DFT results

MnFeGe [No. 59]
functional: SCAN+rVV10
remark: doubtful: it includes the strain energy of another functional's geometry
enthalpy of formation: -0.2 eV atom⁻¹

CH3N3O2Se [No. 2]
functional: rVV10
enthalpy of formation: 0.1 eV atom⁻¹

FeCoNi4 [No. 47]
functional: MACE-MPA-0 (machine-learned potential)
enthalpy of formation: 0.0 eV atom⁻¹

MoCoSi [Pnma]
functional: DFT (LDA)
remark: doubtful: it includes the strain energy of another functional's geometry
enthalpy of formation: -0.6 eV atom⁻¹

GeIn4STe6 [P-3m1]
functional: DFT (LDA)
remark: doubtful: it includes the strain energy of another functional's geometry
enthalpy of formation: -0.2 eV atom⁻¹

C6H5FN2S2 [P21/c]
functional: r2SCAN+D3(BJ)
enthalpy of formation: -0.1 eV atom⁻¹

SrCa2WN4 [No. 31]
functional: DFT-HSE06
enthalpy of formation: -1.1 eV atom⁻¹

CuTlTe2 [I-42d]
functional: DFT-HSE06
remark: doubtful: it includes the strain energy of another functional's geometry
enthalpy of formation: -0.2 eV atom⁻¹
lab value: CuTlTe2 (phase not stated): formation enthalpy = -72.6 kJ/mol (298 K, EMF)

CoCu4Sn7 [No. 35]
functional: MACE-MPA-0 (machine-learned potential)
enthalpy of formation: 0.1 eV atom⁻¹

LaMnTiGe2 [No. 119]
functional: DFT-r2SCAN
remark: doubtful
enthalpy of formation: -0.7 eV atom⁻¹

BaAg2MnS4 [No. 23]
functional: MS1
remark: doubtful: it includes the strain energy of another functional's geometry
enthalpy of formation: -0.8 eV atom⁻¹

BeCdHgS3 [No. 156]
functional: DFT-PBEsol
enthalpy of formation: -0.5 eV atom⁻¹

W3Si5C8 [No. 156]
functional: DFT-HSE06
remark: doubtful: it includes the strain energy of another functional's geometry
enthalpy of formation: 0.2 eV atom⁻¹

WCu7 [Fm-3m]
functional: DFT (LDA)
remark: doubtful: it includes the strain energy of another functional's geometry
enthalpy of formation: 0.4 eV atom⁻¹

Na2AgBiS4 [No. 85], P-4 order with 33% unlike pairs
functional: DFT-r2SCAN
enthalpy of formation: -0.5 eV atom⁻¹

ZnCoSe2 [No. 115]
functional: DFT (LDA)
enthalpy of formation: -0.2 eV atom⁻¹

GeSi5C6 [P-4m2]
functional: PET-MAD-S 1.6 (machine-learned potential)
enthalpy of formation: -0.2 eV atom⁻¹

Sc5TiRu8In2 [No. 10]
functional: optB86b-vdW
remark: doubtful: it includes the strain energy of another functional's geometry
enthalpy of formation: -0.4 eV atom⁻¹

RbSeO4F [No. 2]
functional: DFT-r2SCAN
remark: doubtful: it includes the strain energy of another functional's geometry
enthalpy of formation: -0.9 eV atom⁻¹

TiNb4Pt3 [No. 65]
functional: GAM
enthalpy of formation: -0.4 eV atom⁻¹

B7NSb6 [No. 119]
functional: DFT-PBEsol
enthalpy of formation: 0.6 eV atom⁻¹

Ta2MoOs [No. 225]
functional: DFT (LDA)
enthalpy of formation: -0.4 eV atom⁻¹

Co3PO7 [No. 160]
functional: DFT-PBEsol
remark: not the ground state
enthalpy of formation: -1.3 eV atom⁻¹

Si2GeO6 [No. 21]
functional: SCAN
remark: doubtful: it includes the strain energy of another functional's geometry
enthalpy of formation: -2.6 eV atom⁻¹

Mg6Zn4Se2TeS7 [Pm]
functional: DFT-r2SCAN
enthalpy of formation: -1.2 eV atom⁻¹

Zn2CdS3 [Cmc21]
functional: DFT-HSE06
enthalpy of formation: -0.9 eV atom⁻¹

Pd3Pt2Ni3 [No. 160], spins ferromagnetic
functional: DFT (LDA)
remark: doubtful: it includes the strain energy of another functional's geometry
enthalpy of formation: 0.0 eV atom⁻¹

Mn6GaGe [No. 187]
functional: r2SCAN+rVV10
enthalpy of formation: -0.1 eV atom⁻¹

BaAgSeF [No. 129]
functional: vdW-DF3-opt1
enthalpy of formation: -2.2 eV atom⁻¹

TaAg6Sb [P4/mmm]
functional: DFT-PBEsol
enthalpy of formation: 0.3 eV atom⁻¹

TiIrRhAl [No. 119]
functional: RPA@r2SCAN
enthalpy of formation: -1.0 eV atom⁻¹

HfMoPtS6 [No. 156]
functional: HSE06+D3(BJ)
remark: doubtful: it includes the strain energy of another functional's geometry
enthalpy of formation: -0.9 eV atom⁻¹